Computed values

| Formula | Symmetry | Method | Remark | Result |
|---|---|---|---|---|
| Co₂Cd₂Ge | P-3m1 | SevenNet-0 (machine-learned potential) | - | G_VRH 21.62 GPa; Young's modulus (Voigt–Reuss–Hill average) 59.90 GPa; elastic constant C11 123.5 GPa; elastic constant C12 92.40 GPa; elastic constant C13 69.19 GPa; elastic constant C33 96.31 GPa |
| ZrPtGe | P2₁/m | PET-OMat-S (machine-learned potential) | - | G_VRH 34.36 GPa; Young's modulus (Voigt–Reuss–Hill average) 93.37 GPa; Hill-averaged Poisson ratio 0.358; isotropic aggregate VP 3.756 km/s; S-wave velocity of the polycrystalline material 1.764 km/s; Debye temperature from elastic constants 225.6 K |
| ZrNb₂C₂ | Immm | PET-MAD-S 1.6 (machine-learned potential) | - | G_VRH 121.2 GPa; Young's modulus (Voigt–Reuss–Hill average) 298.9 GPa; Hill-averaged Poisson ratio 0.233; isotropic aggregate VP 7.007 km/s; S-wave velocity of the polycrystalline material 4.132 km/s; Debye temperature from elastic constants 564.4 K |
| TiVTa₂C₄ | P2/m | PET-MAD-S 1.6 (machine-learned potential) | - | G_VRH 168.4 GPa; Young's modulus (Voigt–Reuss–Hill average) 408.1 GPa; Hill-averaged Poisson ratio 0.212; isotropic aggregate VP 6.711 km/s; S-wave velocity of the polycrystalline material 4.058 km/s; Debye temperature from elastic constants 613.3 K |
| Sr₈BaLaZn₂ | I4/mmm | MACE-MPA-0 (machine-learned potential) | - | G_VRH 9.63 GPa; Young's modulus (Voigt–Reuss–Hill average) 24.42 GPa; maximum zone-centre phonon frequency ω_max of the modelled cell 108.3 cm-1; energy relative to the composition-weighted average of Sr₄LaZn and Sr₄BaZn in their P4/mmm forms 16.25 meV per atom; Hill-averaged Poisson ratio 0.268; isotropic aggregate VP 2.964 km/s |
| Zn₃NCl₂I | Pm | GGA-PBEsol | - | G_VRH 14.22 GPa; Young's modulus (Voigt–Reuss–Hill average) 36.23 GPa; Hill-averaged Poisson ratio 0.274; isotropic aggregate VP 3.170 km/s; S-wave velocity of the polycrystalline material 1.769 km/s |
| TiMnRhGe | F-43m | MACE-MPA-0 (machine-learned potential) | - | G_VRH 78.61 GPa; Young's modulus (Voigt–Reuss–Hill average) 204.7 GPa; elastic constant C11 238.3 GPa; elastic constant C12 139.1 GPa; elastic constant C44 107.1 GPa; Hill-averaged Poisson ratio 0.302 |
| Hg2PdCu3 | P-3m1 | PET-OMat-S (machine-learned potential) | - | G_VRH 14.58 GPa; Young's modulus (Voigt–Reuss–Hill average) 41.92 GPa; maximum zone-centre phonon frequency ω_max of the modelled cell 164.9 cm-1; energy relative to the composition-weighted average of PdCu and HgCu in their Pm-3m forms -20.59 meV per atom; Hill-averaged Poisson ratio 0.438; isotropic aggregate VP 3.252 km/s |
| TaNb3Pt | Cm | PET-OMat-S (machine-learned potential) | - | G_VRH 58.59 GPa; Young's modulus (Voigt–Reuss–Hill average) 159.2 GPa; maximum zone-centre phonon frequency ω_max of the modelled cell 225.5 cm-1; energy relative to the composition-weighted average of Nb₄Pt and Ta₄Pt in their C2/m forms -3.410 meV per atom; Hill-averaged Poisson ratio 0.359; isotropic aggregate VP 4.642 km/s |
| Mg₂AuAs | Fm-3m | GGA-PBEsol | - | G_VRH 34.29 GPa; Young's modulus (Voigt–Reuss–Hill average) 89.45 GPa; elastic constant C11 134.7 GPa; elastic constant C12 46.83 GPa; elastic constant C44 29.03 GPa; Hill-averaged Poisson ratio 0.304 |
| Cu₃AgGe₂Se₂Te₄ | P1 | PET-OMat-S (machine-learned potential) | - | G_VRH 15.14 GPa; Young's modulus (Voigt–Reuss–Hill average) 41.12 GPa; maximum zone-centre phonon frequency ω_max of the modelled cell 217.7 cm-1; energy relative to the composition-weighted average of Ag₂GeSeTe₂ and Cu₂GeSeTe₂ in their Cmc21 forms 3.523 meV per atom; Hill-averaged Poisson ratio 0.358; isotropic aggregate VP 3.457 km/s |
| Cd₂CuZnO₄ | P-42m | r²SCAN | doubtful: it relaxed to a cell whose proportions differ from the given one's by over 8% | G_VRH 24.99 GPa; Young's modulus (Voigt–Reuss–Hill average) 68.82 GPa; maximum zone-centre phonon frequency ω_max of the modelled cell 562.9 cm-1; largest single-site spin moment (m_max) 0.656 μB; energy relative to the composition-weighted average of Cd₃ZnO₄ and Cu₃ZnO₄ in their P-43m forms 2.417 meV per atom; Hill-averaged Poisson ratio 0.377 |
| Sc₃Al₂AgSe₈ | R3m | PET-MAD-S 1.6 (machine-learned potential) | - | G_VRH 22.30 GPa; Young's modulus (Voigt–Reuss–Hill average) 59.98 GPa; maximum zone-centre phonon frequency ω_max of the modelled cell 337.1 cm-1; energy relative to the composition-weighted average of Sc₅AgSe₈ and Al₅AgSe₈ in their F-43m forms -2.723 meV per atom; Hill-averaged Poisson ratio 0.345; isotropic aggregate VP 4.514 km/s |
| MoWB | Cmcm | PET-MAD-S 1.6 (machine-learned potential) | - | G_VRH 133.4 GPa; Young's modulus (Voigt–Reuss–Hill average) 336.4 GPa; Hill-averaged Poisson ratio 0.261; isotropic aggregate VP 5.599 km/s; S-wave velocity of the polycrystalline material 3.186 km/s; Debye temperature from elastic constants 457.6 K |
| ordered Ga₀.₆₂₅In₀.₃₇₅P | P3m1 | MACE-MPA-0 (machine-learned potential) | - | G_VRH 34.70 GPa; Young's modulus (Voigt–Reuss–Hill average) 89.61 GPa; elastic constant C11 116.8 GPa; elastic constant C12 51.93 GPa; elastic constant C13 39.95 GPa; elastic constant C33 147.5 GPa |
| Mn3Co5RuBi3 | Imm2 | MACE-MPA-0 (machine-learned potential) | - | G_VRH 52.35 GPa; Young's modulus (Voigt–Reuss–Hill average) 140.9 GPa; maximum zone-centre phonon frequency ω_max of the modelled cell 209.8 cm-1; energy relative to the composition-weighted average of MnRu₂Bi and MnCo₂Bi in their Fm-3m forms 13.48 meV per atom; Hill-averaged Poisson ratio 0.346; isotropic aggregate VP 4.484 km/s |
| Sc₂GaN₃ | P2₁/m | PET-OMAD-S (machine-learned potential) | - | G_VRH 115.4 GPa; Young's modulus (Voigt–Reuss–Hill average) 292.2 GPa; Hill-averaged Poisson ratio 0.266; isotropic aggregate VP 8.289 km/s; S-wave velocity of the polycrystalline material 4.679 km/s; Debye temperature from elastic constants 705.6 K |
| lithium gallium disulfide (LiGaS₂) | I-42d | PET-OMat-S+D3(BJ) (machine-learned potential) | - | G_VRH 23.59 GPa; Young's modulus (Voigt–Reuss–Hill average) 61.07 GPa; elastic constant C11 70.29 GPa; elastic constant C12 33.69 GPa; elastic constant C13 42.51 GPa; elastic constant C33 67.97 GPa |
| ScTaN₂O | Ima2 | MACE-MPA-0 (machine-learned potential) | doubtful | G_VRH 111.3 GPa; Young's modulus (Voigt–Reuss–Hill average) 286.6 GPa; Hill-averaged Poisson ratio 0.288; isotropic aggregate VP 7.035 km/s; S-wave velocity of the polycrystalline material 3.841 km/s; Debye temperature from elastic constants 558.9 K |
| CsRbLi4P2 | Pmm2 | GGA-PBEsol | - | G_VRH 12.78 GPa; Young's modulus (Voigt–Reuss–Hill average) 32.12 GPa; maximum zone-centre phonon frequency ω_max of the modelled cell 468.0 cm-1; Hill-averaged Poisson ratio 0.257; isotropic aggregate VP 3.812 km/s; S-wave velocity of the polycrystalline material 2.181 km/s |
| HfTaNbC₃ | P3m1 | PET-MAD-S 1.6 (machine-learned potential) | - | G_VRH 160.4 GPa; Young's modulus (Voigt–Reuss–Hill average) 396.2 GPa; elastic constant C11 458.2 GPa; elastic constant C12 131.4 GPa; elastic constant C13 165.3 GPa; elastic constant C33 401.4 GPa |
| AlZrZn2 | P4/mmm | PET-MAD-S 1.6 (machine-learned potential) | doubtful: it relaxed to a cell whose proportions differ from the given one's by over 8% | G_VRH 35.06 GPa; Young's modulus (Voigt–Reuss–Hill average) 94.16 GPa; elastic constant C11 126.9 GPa; elastic constant C12 90.89 GPa; elastic constant C13 72.61 GPa; elastic constant C33 175.9 GPa |
| Ti₂Pt₃ | C2/m | EAM (force field) | - | G_VRH 39.30 GPa; Young's modulus (Voigt–Reuss–Hill average) 110.3 GPa; Hill-averaged Poisson ratio 0.404; isotropic aggregate VP 4.128 km/s; S-wave velocity of the polycrystalline material 1.657 km/s; Debye temperature from elastic constants 222.6 K |
| CsCl-type ruthenium monosilicide | Pm-3m | PET-OMAD-S (machine-learned potential) | - | G_VRH 113.6 GPa; Young's modulus (Voigt–Reuss–Hill average) 295.8 GPa; elastic constant C11 455.3 GPa; elastic constant C12 146.8 GPa; elastic constant C44 92.35 GPa; maximum zone-centre phonon frequency ω_max of the modelled cell 313.3 cm-1 |
| Eu4Pt | P2/m | PET-OMat-S (machine-learned potential) | - | G_VRH 8.77 GPa; Young's modulus (Voigt–Reuss–Hill average) 22.61 GPa; Hill-averaged Poisson ratio 0.289; isotropic aggregate VP 2.095 km/s; S-wave velocity of the polycrystalline material 1.141 km/s; Debye temperature from elastic constants 111.2 K |
| PtAu₂In | I-4m2 | SevenNet-0 (machine-learned potential) | - | G_VRH 11.87 GPa; Young's modulus (Voigt–Reuss–Hill average) 34.68 GPa; elastic constant C11 161.2 GPa; elastic constant C12 139.3 GPa; elastic constant C13 142.5 GPa; elastic constant C33 165.9 GPa |
| Ba₂SrTiSn₂O₉ | P-3m1 | rigid-ion Morse (force field) | - | G_VRH 90.22 GPa; Young's modulus (Voigt–Reuss–Hill average) 227.2 GPa; elastic constant C11 286.6 GPa; elastic constant C12 98.41 GPa; elastic constant C13 88.06 GPa; elastic constant C33 293.7 GPa |
| Sr₂SI₂ | R-3m | vdW-DF3-opt2 | - | G_VRH 11.35 GPa; Young's modulus (Voigt–Reuss–Hill average) 28.58 GPa; elastic constant C11 45.17 GPa; elastic constant C12 11.89 GPa; elastic constant C13 10.48 GPa |
| AlAsTe₂ | R3m | PET-OMAD-S (machine-learned potential) | - | G_VRH 20.92 GPa; Young's modulus (Voigt–Reuss–Hill average) 53.72 GPa; elastic constant C11 75.10 GPa; elastic constant C12 33.05 GPa; elastic constant C13 24.74 GPa; elastic constant C33 61.17 GPa |
| Cs₂SrCdCl₆ | Fm-3m | PET-MAD-S 1.6+D3(BJ) (machine-learned potential) | - | G_VRH 13.29 GPa; Young's modulus (Voigt–Reuss–Hill average) 34.63 GPa; elastic constant C11 57.66 GPa; elastic constant C12 15.10 GPa; elastic constant C44 9.60 GPa; Hill-averaged Poisson ratio 0.303 |
| W₂MoB₂ | P4/mbm | SevenNet-0 (machine-learned potential) | - | G_VRH 61.01 GPa; Young's modulus (Voigt–Reuss–Hill average) 171.3 GPa; elastic constant C11 369.2 GPa; elastic constant C12 284.5 GPa; elastic constant C13 252.7 GPa; elastic constant C33 369.6 GPa |
| CdInPSe | R3m | PET-OMAD-S (machine-learned potential) | - | G_VRH 23.08 GPa; Young's modulus (Voigt–Reuss–Hill average) 61.04 GPa; elastic constant C11 93.57 GPa; elastic constant C12 40.55 GPa; elastic constant C13 36.18 GPa; elastic constant C33 102.3 GPa |